DFT results

We ran r2SCAN on a Si vacancy with added H near the interface of nitrided SiO2 on 4H-SiC(11-20) (2.2 Å into the 4H-SiC from interface 1) (remark: one site in one model; shallow levels aren't counted; the passivant doesn't stay bonded at the defect; the defect moves or rebonds away from this site; includes a wider rearrangement of the stack; its rebonding leaves an atom further out short of a bond; its depth differs with its charge; a broken-symmetry spin state) and found that its stable charge with the Fermi level at the VBM of 4H-SiC is 3 e and its stable charge with the Fermi level at the CBM of 4H-SiC is -3 e.